First-principles data

compound & space group & case & method & lowest zone-center optical phonon frequency (negative if imaginary) [cm-1] \\
\hline
Ga5P4As & R3m & - & PBEsol & 50.83 \\
Sc2YN3 (scandium yttrium nitride) & I4/mmm & - & PET-MAD-S 1.6 (machine-learned potential) & 170.8 \\
ZrTi2NbSi8 & Pmm2 & - & MACE-MPA-0 (machine-learned potential) & 80.59 \\
L12 LaPd3 & Pm-3m & under biaxial strain of -3% in the (001) plane, other dimensions fixed & PBE & 100.8 \\
rock-salt InN & Fm-3m & +0.8% biaxial strain in the (001) plane & PBEsol & 243.7 \\
TiHfSe4 & Imma & - & PET-MAD-S 1.6 (machine-learned potential) & -54.29 \\
Na3As & Fm-3m & -1.5% uniaxial strain along [110] & r²SCAN & 94.36 \\
t-Te & - & -1% biaxial strain parallel to (0001) & PET-OMat-S (machine-learned potential) & 78.11 \\
V2GeO & Cmmm & - & PBE & -178.7 \\
CoNiGeSi & Pmn21 & - & SevenNet-l3i5 (machine-learned potential) & 126.6 \\
TiNbO4 & Imm2 & - & SevenNet-0 (machine-learned potential) & 84.84 \\
rutile GeO2 & P42/mnm & +0.75% uniaxial strain parallel to [110] & PET-OMat-S (machine-learned potential) & 99.48 \\